Computed values

DFT (PBEsol) run on interstitial B at the coincidence interface of RuAl(110) with Ti-terminated TiN(111), one solute atom per 1.64 nm², matched at 13:21 surface cells, rotated by 11.3°, TiN strained by 1.7% and -1.2% (remark: the same calculation in r2SCAN missed its lab check; an idealized interface, with no sites tried inside the TiN; the conductor would break within itself first) finished: Rice-Wang embrittlement energy per solute atom, signed negative for embrittlers and positive for cohesion enhancers, solute ending up on the TiN fracture surface = 1.01 eV
ωB97M-V//ωB97X-D3(BJ) run on gas-phase ion-pair formation e⁻ + Ru(acac)2(CO)2 → Ru(acac)2(CO)⁻ + CO⁺ + e⁻, acac: acetylacetonato (remark: not checked against measurements) finished: 0 K thermochemical threshold energy = 14.74 eV
DFT (r2SCAN) run on amorphous 1:4:1 indium-gallium-zinc oxide, Ga atom (bonded to 4 O; 3.71 Å from the defect) at an O vacancy holding two H (charge 0; as two H on metals; the missing O was bonded to 1 In and 2 Ga; nearest metals Ga at 2.1 Å, Ga at 2.4 Å, In at 2.5 Å, Ga at 2.9 Å and Ga at 3.3 Å) (remark: such values missed their lab check; a learned potential made the glass) finished: gallium-71 quadrupolar coupling C_Q = 9.1 MHz, quadrupole asymmetry parameter η = 0.33
scalar-relativistic r2SCAN run on isolated neutral Sr–Ru diatomic system, lowest-energy state found, μ > 0 for Ru(δ+) polarity finished: electric dipole moment μ(r = 1.4 Å) = -0.32 D, electric dipole moment μ(r = 1.5 Å) = -1.01 D, electric dipole moment μ(r = 1.6 Å) = -1.74 D, electric dipole moment μ(r = 1.8 Å) = -3.16 D, electric dipole moment μ(r = 2 Å) = -4.59 D, electric dipole moment μ(r = 2.2 Å) = -4.88 D
r2SCAN with HSE06 band edges run on α-quartz SiO2 [P3221], boron replacing silicon (B_Si), under the most favourable growth conditions for the dopant, Δμ_B = -4.7 eV and Δμ_Si = -6.86 eV relative to the elemental phases (remark: not converged with the cell's size; not checked against measurements) finished: formation energy at the VBM for charge state +2 = 1.93 eV
binary-encounter-Bethe (BEB) theory on Hartree-Fock orbitals with an ωB97M-V threshold run on gaseous Ti(NCO)(OMe)3, name: (isocyanato)trimethoxotitanium (remark: not checked against measurements; Hartree-Fock's electronic state may differ from DFT's) finished: 70 eV total electron ionisation (EI) cross-section = 19.1 Å², 100 eV total electron ionisation (EI) cross-section = 19.4 Å², 200 eV total electron ionisation (EI) cross-section = 16.4 Å², 500 eV total electron ionisation (EI) cross-section = 10.1 Å², 1000 eV total electron ionisation (EI) cross-section = 6.25 Å²
ωB97M-V/SMD//B3LYP-D4 run on Si–N bond cleavage by H3PO4 together with H3O⁺ in the silicon nitride cluster model Si(NH2)3-NH2 in aqueous solution, explicit solvation by 3 extra waters, 1 molar etchant in preassociated form, associative channel (remark: this method missed its lab check) finished: electronic energy change from the separated reactants to the third transition state, in which a new Si–O bond is formed = -185.1 kJ mol⁻¹, ΔEel for separated reactants → Int4 (adduct) = -232.1 kJ mol⁻¹, ΔEel(INT5, adduct) vs. separated reactants = -231.8 kJ mol⁻¹, electronic energy of the fourth transition state relative to the separated reactants (2 H transfers) = -219.5 kJ/mol, electronic energy of the sixth intermediate relative to the separated reactants (adduct) = -293.7 kJ/mol, electronic energy of the 5th TS (Si-N bond breaks) minus the sum of the electronic energies of the isolated reactants = -218.4 kJ mol⁻¹
DFT (r2SCAN) run on N on O's site in amorphous In-Ga oxide (In:Ga = 3:1), at an O site originally bonded to Ga at 1.93 Å, Ga at 1.93 Å, In at 2.13 Å (remark: a learned potential made the glass; not checked against measurements, and a related check on crystals missed; one site in one model) finished: ΔE_rxn of O vacancy filling (½N2 reference, charge 0 → -1, EF = EC, negative when favored) = 0.77 eV, ΔE_rxn of O vacancy filling (½N2 reference, charge +2 → -1, EF = EC, negative when favored) = 1.98 eV
r2SCAN-D4//ωB97X-D3(BJ) run on gas-phase dissociative ionization e⁻ + InCpCl2 → InCpCl⁺ (rearranged) + Cl + 2 e⁻ (remark: not checked against measurements) finished: 0 K thermochemical threshold energy = 10.71 eV
HSE06 on r2SCAN geometries run on amorphous In-Ga-Zn oxide (In:Ga:Zn = 10:1:1), In atom (neighbours O at 2.14, 2.16, 2.17, 2.18, 2.18 and 2.39 Å; nearest metal Ga at 3.02 Å; 5.08 Å from the defect) at an O vacancy (charge +1; the missing O was bonded to 3 In; nearest metals In at 1.7 Å, In at 2.2 Å, In at 2.3 Å, In at 3.2 Å and In at 3.6 Å) (remark: not checked against measurements; a learned potential made the glass; this method's Ga and In couplings were 30 to 70% too small in two measured radicals; the isotropic part lacks core polarization; this form is never the stable one in HSE06) finished: ¹¹⁵In Fermi contact hyperfine coupling = 53.5 MHz, A_min(¹¹⁵In) (hyperfine principal value of smallest magnitude) = 51.1 MHz, principal ¹¹⁵In hyperfine coupling constant of intermediate magnitude = 51.5 MHz, largest-magnitude eigenvalue of the In-115 hyperfine matrix = 57.8 MHz
HSE06-D3(BJ)//r2SCAN+rVV10 run on (0001)-oriented β-Si3N4 covered by NH2 and NH species at respective areal densities of 6.0 and 6.0 per nm², etch step (*N)2(*NH)Si(CF3) + HCl(g) → (*N)2(*NH)SiCl + CHF3(g) (HCl replacing CF3), in-plane cell area of 1.50 nm² (remark: not checked against measurements) finished: binding energy of the reactant to the surface (negative if bound) = -0.22 eV, overall reaction energy (isolated reactants to isolated products) = -1.35 eV, ΔE (separated reactants → adsorbed products) = -1.68 eV, desorption energy E_des of the volatile product = 0.32 eV
r2SCAN-D4//PBE0-D3(BJ) run on gas-phase reaction Hf(N(CH3)2)4 → Hf(CH3NCH2)(N(CH3)2)2 + HN(CH3)2 (remark: not checked against measurements) finished: ΔH_298K of reaction = 251.8 kJ mol⁻¹
PBEsol + Kubo-Greenwood run on TaSi2 [P6222], Ta randomly substituted for Si, 12.2 defects per 100 lattice sites, i.e. 18% of the Si sublattice, static lattice, directionally averaged (remark: not checked against measurements) finished: ρ0 = 195 uOhm cm, specific residual resistivity of the defects ρ0/c = 16 μΩ cm per % of sites
DFT (r2SCAN) run on a-InGaZnO4 (cooling rate 3 K/ps), O atom (of a hydroxyl; neighbours Ga at 1.96 Å (which has 5 O), In at 2.40 Å (6 O), In at 2.53 Å (4 O), In at 2.57 Å (6 O); H at 1.026 Å; 1.03 Å from the defect) at interstitial H (charge -1; as a hydroxyl; nearest metals In at 2.3 Å, Ga at 2.5 Å, In at 2.5 Å, Ga at 2.8 Å and Zn at 3.0 Å) (remark: not checked against measurements; a learned potential made the glass; metals trap two of the electrons, and in HSE06 such forms are almost never as stable as charge +1; without the cell's charged background, about 0.2 eV higher per unit of positive charge; with the core hole its sign may differ) finished: initial-state contribution to the O 1s binding energy shift from the average over O atoms in the defect-free film = 0.49 eV, defect-induced initial-state shift in the O 1s binding energy of the same atom = 0.44 eV
transition-state theory on rev-vdW-DF2//r2SCAN+rVV10 run on W(110) (clean surface), reaction Ta(NMe2)5 → Ta(NMe2)4* + NMe2* (Ta(NMe2)5 = pentakis(dimethylamido)tantalum) at a full inhibitor layer of butanethiol (bound by BuSH → C4H9* + S* + ½ H2; 2.7 per nm²), less one molecule per cell,, at a gas pressure of 10 Pa, in a 1.48 nm² simulation cell (remark: not checked against measurements; from a constrained structure, not a true saddle; the inhibitors move aside, over an unknown barrier; with estimated vibrations) finished: Arrhenius activation energy of the surface reaction starting from the adsorbed state at 250 °C = 1.11 eV, log10 of the first-order rate constant for reaction of the adsorbed species, in s⁻¹, at 250 °C = -1.1, lg(rf / s⁻¹) per site, reverse reaction excluded, T = 250 °C = -7.3
r2SCAN+rVV10 run on freestanding (001)-oriented HfO2 thin film 8 cation layers thick, cut from the ferroelectric orthorhombic Pca2_1 phase, polar axis [001], positive face: F⁻ added, negative face: O → F, 1 each per 26 Å² (remark: not checked against measurements) finished: distance between cation planes 1 and 2, counting from the positively polarised side = 2.382 Å, distance between cation planes 2 and 3, counting from the positively polarised side = 2.500 Å, distance between cation planes 3 and 4, counting from the positively polarised side = 2.506 Å, distance between cation planes 4 and 5, counting from the positively polarised side = 2.515 Å, distance between cation planes 5 and 6, counting from the positively polarised side = 2.513 Å, distance between cation planes 6 and 7, counting from the positively polarised side = 2.531 Å
DFT (r2SCAN) run on amorphous 2:2:1 indium-gallium-zinc oxide, O atom (bonded to 2 In, 1 Ga and 1 Zn; 3.61 Å from the defect) at interstitial H (charge -1; as H on metal; nearest metals In at 1.9 Å, In at 2.0 Å, Ga at 2.8 Å, Ga at 3.0 Å and In at 3.3 Å) (remark: not checked against measurements; a learned potential made the glass; usually not the lowest form at this charge; without the cell's charged background, about 0.2 eV higher per unit of positive charge; with the core hole its sign may differ) finished: initial-state contribution to the O 1s binding energy shift from the average over O atoms in the defect-free film = 0.04 eV, defect-induced initial-state shift in the O 1s binding energy of the same atom = -0.05 eV
rev-vdW-DF2 run on Magnéli phase Ti7O13 (remark: not checked against measurements; has imaginary modes; open d shells are described poorly without a U) finished: harmonic formation enthalpy at 298 K relative to solid Ti and gaseous O2 at 1 bar = -3.176 eV per atom
HISS run on an O vacancy in amorphous In-Ga oxide (In:Ga = 2:1), 30 sampled sites that can trap electrons, Fermi level at the conduction band minimum (remark: a learned potential made the glass; not checked against measurements) finished: proportion of sites with equilibrium charge state +2 = 60 %, proportion of sites with equilibrium charge state 0 = 40 %
rev-vdW-DF2//r2SCAN+rVV10 run on Ir(111) slab, initially bare, with S surface coverage of 7.9 atoms per square nanometre, cell area 0.76 nm² (remark: r2SCAN+rVV10 missed its lab check on level shifts) finished: surface work function = 4.74 eV, ΔΦ relative to the unmodified surface = -1.03 eV
rev-vdW-DF2 run on Co(CO)3(NO) on Ru(0001) bearing a (2×2) quarter layer of O at hcp sites, adsorbed without dissociation, 0.99/nm² (remark: not checked against measurements) finished: binding energy to the surface (negative if bound) = -3.10 eV
LAK on r2SCAN geometries run on amorphous 1:1:2 indium-gallium-zinc oxide, In atom (bonded to 6 O at 2.09 to 2.31 Å), defect-free, melt-quenched sample 1 (remark: such values missed their lab check, which had only other elements; a learned potential made the glass; the sign means little, as η is near 1) finished: QCC C_Q for In-115 = 217 MHz
PBEsol on r2SCAN+rVV10 geometries run on freestanding (001)-oriented Hf0.5Zr0.5O2 thin film 6 cation layers thick, cut from the ferroelectric orthorhombic Pca2_1 phase, alternating hafnium and zirconium planes, polar c axis, oxygen replaced with fluorine in a 1:2 ratio, 1 O replaced for every 26 Å² of each face, faces designated by the polarization as cut (remark: not checked against measurements; the film left that phase as it relaxed, and what it became depends on the search; rough, as the bare film leaves this phase) finished: oxygen-to-fluorine substitution energy of the bare film per O replaced by 2 F (reactant HF, byproduct H2O, negative if favorable) = -2.546 eV
r2SCAN+rVV10 run on Ag_n cluster (n = 6) adsorbed on a 1T-phase HfS2 monolayer, most favorable stacked or standing-up configuration finished: minimum Ag-Ag interatomic distance in the cluster = 2.67 Å, distance to the nearest surface S atom = 2.51 Å, Bader net charge on the supported cluster (positive = electron-deficient) = 1.13 e, net Hirshfeld spin moment of the cluster = 0.0 μB, E_adh, frozen free-cluster reference (positive = bound) = 3.88 eV